Calculated properties

monoclinic ZrO2 in P2_1/c, #14 by DFT (PBEsol) => shortest interatomic contact 2.050 Å
Hf3Zr3N4O6 in Cm, #8, neutral vacancy on the Zr sublattice (site 3 of 3), 32-atom supercell by hybrid DFT (HSE06) => calculated widest band gap in the vicinity of the Fermi level 1.668 eV, calculated E_gap (HOMO-LUMO) 1.142 eV, total spin moment ms of the cell 4 μB, maximum atom-resolved spin moment 1.163 μB
Rh2O3 in R-3c, #167 by HSE06@PBE => calculated minimum vertical band gap 2.349 eV; vs experiment: Rh2O3 (III, Pbca): band gap 1.2 eV
WPt3(100) in I4/mmm, #139, 5.9 Å thick layer by DFT (PBE) => density of states within about 0.2 eV of the Fermi energy 1.027 states/eV per atom
CdHg3Se4 in P-42m, #111, -0.5% biaxial strain in the (001) plane by DFT (PBEsol) => lattice parameter a 6.102 Å, unit-cell edge length c 6.178 Å
Zn4Te3S in P-43m, #215 by DFT (PBE) => E_mix (ref. ZnTe and ZnS, both F-43m) 42.40 meV per atom
YAlSi in Cmcm, (100) surface, 8.0 Å film by DFT (PBEsol) => density of states within about 0.2 eV of the Fermi energy 0.477 states/eV per atom
PbSnTe2 in R-3m, neutral Pb interstitial, 28-atom cell by DFT (PBEsol) => calculated E_gap (HOMO-LUMO) 0.031 eV
NiCuAl in P3m1, neutral Ni-on-Al antisite, 27-atom cell by DFT (r2SCAN) (remark: doubtful: the average over energy may be far from the value at the Fermi level itself, and can even change the other way) => density of states within about 0.4 eV of the Fermi energy 0.586 states/eV per atom
Cs2HF in R-3m, #166 by DFT (PBE) => lattice parameter a 4.413 Å, unit-cell edge length c 21.72 Å, density ρ 3.886 g/cm^3, average nearest-neighbor distance 3.103 Å, shortest interatomic contact 3.080 Å
WIr3O8 in Cmmm, #65, neutral vacancy on the O sublattice (site 1 of 3), 24-atom supercell, referenced to the pure elements by DFT (PBE) => defect formation enthalpy ΔHf 3.3 eV
SiGe5N8 in Pm, #6, neutral vacancy on the Ge sublattice (site 1 of 5), 28-atom supercell by mBJ => total spin moment ms of the cell 4 μB, maximum atom-resolved spin moment 0.623 μB